| Crystal | Space group | System | Functional | Calculated smallest direct gap [eV] |
|---|---|---|---|---|
| SrYAgSSe$_2$(110) surface | #63 | 11.8 Å film | HSE06 | 2.706 |